First-principles data

r2SCAN predicts that tetragonal Li2HgHfF8 (space group I-4, #82) has an enthalpy of formation of -3.19 eV atom⁻¹.

r2SCAN predicts that Na4Ce3PuS8 (space group R-3m) has an enthalpy of formation of -2.05 eV atom⁻¹.